Pd at the Cu(111)/TaN(0001) coincidence interface with Ta-terminated WC-type TaN, 0.66 nm² of interface per solute atom, surface cell ratio 4:3, relative rotation 30°, residual TaN strain -0.6% / -0.6% by r2SCAN meta-GGA (remark: not checked against measurements; an idealized interface, with no sites tried inside the TaN; the host has moments that may be an artifact; the conductor would break within itself first) => surface segregation energy, substitutional solute in bulk Cu to the Cu fracture surface, negative if bound -0.19 eV
bare TiN(100), Cl atom (bonded to Si, and to Ti of the surface) of intact adsorbed SiMe3Cl, coverage 0.86 per nm² by PBEsol ΔSCF on r²SCAN+rVV10 geometries (remark: not checked against measurements; at best metastable, as a reacted form is lower; the hole is probably overscreened in this small cell) => core-level Cl 2p3/2 binding-energy shift (relative to Cl bonded to Si in gaseous SiMe3Cl, after adding the adsorbate-free surface's work function) -1.23 eV
gas-phase addition Ta((CH3)3CN)(N(CH3)2)3 + BH3 → TaH(BH2NC(CH3)3)(N(CH3)2)3 by ωB97X-D3(BJ) => ΔS_rxn at 298 K and 1 bar -174.8 J/(mol K), ZPE correction to ΔH_rxn 18.3 kJ/mol
magnesium monoxide (MgO) in Fm-3m, recoiling O atom, PKA coordinated by 6 Mg, 184-atom supercell, 0 K, recoil direction [0.2 -0.44 1], 26° from the direction to a bonded neighbor, impact parameter 0.8 Å with the Mg atom 4.6 Å ahead by r²SCAN molecular dynamics (remark: this method missed its lab check in oxides; from the kinematics of one head-on collision with a free atom) => lowest Xe ion impact energy that can deliver the threshold recoil for any residual damage 106 eV, threshold electron energy for any lasting knock-on damage 242 keV
monoclinic ZrO2 in P21/c, C on O's site next to interstitial H, charge 0, spin 1/2, on the O site with 3 Zr at a mean 2.09 Å, about C1 symmetry, nucleus: O with 4 Zr at 2.16 to 2.27 Å, 2.88 Å from the atom with the most spin by HSE06 hybrid DFT (remark: this charge is never the stable one) => integrated p spin density inside the atomic PAW sphere 0.019 electrons
MoSi2-type Ti2Zn in I4/mmm by r²SCAN+rVV10//rev-vdW-DF2 (remark: not checked against measurements) => heat of formation at 298 K from harmonic phonons -0.195 eV per atom
reaction Al(acac)(CH3)* → Al(acac)* + CH3* on Cu(111), acac: acetylacetonate by harmonic transition-state theory on RPBE//rev-vdW-DF2 => log₁₀ of the forward rate constant k_f (s⁻¹) at 200 °C 1.1, log₁₀ of the forward rate constant k_f (s⁻¹) at 300 °C 3.0, log₁₀ of the forward rate constant k_f (s⁻¹) at 400 °C 4.4, log₁₀(k_−1/s⁻¹), reverse step, per site with θ = 1 for each reacting adsorbate, T = 300 °C 10.2
bare β-Si3N4(10-10), etch step SOCl2(g) → Cl (on 1 Si) + SOCl (on 1 N), with the surface's N-Si parted (SOCl2 breaking its S-Cl bond), 1.32 nm² cell by r²SCAN+rVV10 => highest occupied orbital energy of the initial slab on the absolute vacuum scale -5.13 eV, lowest unoccupied level of the slab relative to the vacuum level before reaction -3.27 eV, change in the slab's outward dipole per simulation cell from the unreacted surface to the products before desorption -0.25 e Å
chlorine incorporated in place of oxygen in the amorphous InGaZnO4 network by HSE06 (relaxed in HSE06) (remark: a learned potential made the glass; not checked against measurements) => site-to-site standard deviation of the oxygen vacancy filling energy (from ½Cl2, charge 0 → +1, E_F at the conduction band minimum) 0.56 eV, site-to-site standard deviation of the oxygen vacancy filling energy (from ½Cl2, charge +2 → +1, E_F at the conduction band minimum) 0.55 eV
bare NiAl(110) following iodine adsorption, 13.0 × 10¹⁴ cm⁻² I added, reaction HI(g) → I(surface) + 1/2 H2(g), in-plane supercell area: 0.92 nm2 by r²SCAN+rVV10 (remark: this method missed its lab check; a rebuilt layer, which a real surface needn't reach) => average reaction energy from zero to this coverage -0.89 eV
Si0.5Ge0.5(100)-(2×1), with one Cl on each dimer atom, reaction SiH3Me → SiH2Me* + H* (SiH3Me = methylsilane), 1.22 nm² cell by r²SCAN+rVV10 (remark: not checked against measurements; one random arrangement of the alloy) => ΔE, separated reactants → adsorbed products 0.36 eV
decomposition of chemisorbed or physisorbed Al(CH2CHCH2)I2 to surface-bound Al(CH2CHCH2)I and I on Al/Rh-terminated RhAl(110) by r²SCAN+rVV10//rev-vdW-DF2 (remark: this method puts whole depositions too far uphill) => surface reaction energy ΔE, each adsorbate in its own cell -0.18 eV
gas-phase dissociative electron attachment e⁻ + SnH3(OiPr) → SnH2(OiPr)⁻ + H by ωB97M-V//ωB97X-D3(BJ) (remark: not checked against measurements) => 0 K thermochemical threshold energy 0.91 eV
amorphous In-Ga-Zn-O (In:Ga:Zn = 2:1:2), O atom (bonded to 3 In and 1 Zn at 2.05 to 2.28 Å), pristine, quenched model 1 by LAK on r²SCAN geometries (remark: such values missed their lab check; a learned potential made the glass) => C_Q(¹⁷O) 1.87 MHz
Al3Ta in I4/mmm, 0.2 at.% excess Ta, D022 structure by PBEsol + transition-state theory with r²SCAN vibrations (remark: the same calculation in r2SCAN missed its lab check on diffusion in compounds; a lower path may exist) => local Arrhenius slope −k_B ∂ln D/∂(1/T) at 300 °C for net-transport, non-tracer D of Al along c 2.53 eV, log10 of the mass-transport (non-tracer) diffusion coefficient of Al along the c axis in cm²/s at 100 °C -36.1, log10 of the mass-transport (non-tracer) diffusion coefficient of Al along the c axis in cm²/s at 300 °C -24.2, log10 of the mass-transport (non-tracer) diffusion coefficient of Al along the c axis in cm²/s at 400 °C -20.8
amorphous In-Ga-Zn-O (In:Ga:Zn = 1:2:1), O atom (neighbours Ga at 1.83 Å (which has 4 O), Ga at 1.85 Å (4 O), Zn at 1.99 Å (4 O); 3.11 Å from the defect) at an O vacancy (charge +2; the missing O was bonded to 3 Ga; nearest metals Ga at 2.5 Å, Ga at 2.6 Å, Ga at 2.8 Å, Zn at 3.5 Å and Ga at 3.6 Å), broadened by 1 eV, energy scale aligned to the experimental peak of ZnO by LAK with a full core hole on r²SCAN geometries (remark: not checked against measurements; a learned potential made the glass; includes a lasting rearrangement of the glass) => O K-edge absorption intensity at the top of peak 1 of 4 (as a cross section) 0.85 Mb, O K-edge absorption cross section at the 2nd of 4 peaks 1.18 Mb, O K-edge absorption cross section at the 3rd of 4 peaks 0.61 Mb, peak absorption cross section σ_peak at the oxygen K edge (4th peak out of 4) 0.44 Mb
Fe_4 on single-layer MoS2, no reaction with the surface by DFT (PBEsol) (remark: the same calculation in r2SCAN+rVV10 missed its lab check; the flat form isn't level) => energy of the heaped or upright form less the flat-lying form -1.13 eV
the reaction OSiO* → SiO* + O* on Ru(0001) by harmonic transition-state theory on rev-vdW-DF2 (remark: this method missed its lab check on barriers) => log₁₀ of the forward rate constant k_f (s⁻¹) at 200 °C 6.0, log₁₀ of the forward rate constant k_f (s⁻¹) at 300 °C 7.3, log₁₀ of the forward rate constant k_f (s⁻¹) at 400 °C 8.3, log₁₀(k_−1/s⁻¹), reverse step, per site with θ = 1 for each reacting adsorbate, T = 300 °C 5.6
hydroxylated α-Al2O3(0001) termination with 15.3 μ-OH/nm², C atom (in C3H7AlO; bonded to H, O and 2 C) of the adsorbed product of the step O-H* + O-AlMe(OiPr)* → (O)2Al(OiPr)* + CH4 (earlier: AlMe2(OiPr) monomer binds at O-H and loses Me as CH4), adsorbed at a surface density of 0.73 × 10¹⁴ per cm² by PBEsol ΔSCF on r²SCAN+rVV10 geometries (remark: its lab check passed, but had no case like this; the product may have lower forms) => C 1s core-electron binding energy (CEBE) from the adsorbate-free substrate's vacuum level on a scale anchored to one measured line 290.75 eV
the gas-phase reaction InMe2(OSiMe3) → InMe2 + OSiMe3 by a collision-limit estimate on PBE0-D3(BJ) (remark: not checked against measurements) => maximum possible log10 k∞ at 200 °C, k∞ in s⁻¹ -24.1, maximum possible log10 k∞ at 300 °C, k∞ in s⁻¹ -16.4, maximum possible log10 k∞ at 400 °C, k∞ in s⁻¹ -11.1
methyl-terminated OSG (SiCOH) with Me/Si ≈ 0.33 (Si30C10O55H30 cell), one H2O molecule by transition-state theory on rev-vdW-DF2 on r²SCAN+rVV10 geometries (remark: not checked against measurements; the glass is a bond-switching model; uncertain by an order of magnitude or more; a real film may be far more permeable; in some cells one of the path's saddles is unconfirmed, so the barrier may be too low, or a lower path may be missing) => log₁₀[P/(mol m⁻¹ s⁻¹ Pa⁻¹)] for the dilute gas at 200 °C, 5-cell median -16.4, log₁₀[P/(mol m⁻¹ s⁻¹ Pa⁻¹)] for the dilute gas at 400 °C, 5-cell median -15.9
PtAl in P213, randomly placed Al atoms on Pt sites, 6.2 per 100 lattice sites, or 12% of the Pt sites by r²SCAN on PBEsol geometries => approximate percentage of the projected density of states at E_F on Al atoms 17 %, approximate percentage of the projected density of states at E_F on Pt atoms 83 %
amorphous In-Ga oxide (In:Ga = 1:5), O atom (bonded to 1 In and 3 Ga; 2.81 Å from the defect) at an O vacancy (charge 0; the missing O was bonded to 3 Ga; nearest metals Ga at 1.5 Å, Ga at 1.6 Å, Ga at 2.3 Å, In at 3.1 Å and Ga at 3.4 Å) by LAK on r²SCAN geometries (remark: such values missed their lab check; a learned potential made the glass) => C_Q(¹⁷O) -0.76 MHz
the gas-phase ligand exchange AlCl3 + BH3 → AlHCl2 + BH2Cl by ωB97X-D3(BJ) => ΔS_rxn at 298 K and 1 bar 21.5 J/(mol K), ZPE correction to ΔH_rxn 0.2 kJ/mol